Computed values

- Ca2SiTe4 (P21/m): TM (remark: doubtful: it includes the strain energy of another functional's geometry) energy of formation -0.91 eV/atom
- CuHfO3 (R-3): r²SCAN energy of formation -2.44 eV/atom